First-principles data

Formula	Case	Theory	Remark	Φ_bare [eV]
clean Cu(100)	ordered monolayer of the phosphonic acid C2H7O3P (R-PO(OH)2 → RPO3H* + ½ H2, R = ethyl), molecular coverage 4.51 nm⁻², 2 per periodic cell	optB88-vdW on rev-vdW-DF2 geometries	not checked against measurements; noisy by about 0.05 eV	4.83